{"compound": "tetragonal Ag2ZnGeTe4", "space_group": "I-4", "system": "[100]–[001] shear strain: +3.6%", "method": "PBE0", "calculated lowest direct bandgap [eV]": 1.407}